FeNi2 [Cmcm], (001) surface, 5.2 Å film / HISS (remark: doubtful: the cells may be in different spin or electronic states, so their differences needn't come from the stated change) / net magnetization: 1.74 μB per atom
CdI2-type cobaltous bromide, 2D form, 2 layers / vdW-DF-cx+U+SOC / net magnetization: 1.00 μB per atom
dysprosium monosulfide, film, in (110) orientation,, about 8 Å thick / DFT-PBEsol (remark: not the ground state) / net magnetization: 2.23 μB per atom
Co₄Ni [I4/m] / PBEsol+SOC / net magnetization: 1.41 μB per atom
(112̄0) V₃CrAl₂C₂ surface [P3m1], 5.7 Å film / DFT-r2SCAN (remark: doubtful) / net magnetization: 0.24 μB per atom
ScHfCu, film, in (100) orientation,, about 8 Å thick, with Li for the outermost Cu / DFT-r2SCAN / net magnetization: 0.19 μB per atom
(001) Hf₂V₂C₃ surface [C2/m], 10.0 Å film / DFT-r2SCAN / net magnetization: 0.21 μB per atom
(101̄0) Mn₂Ge surface [P6₃/mmc], 10.7 Å film / DFT-r2SCAN / net magnetization: 2.08 μB per atom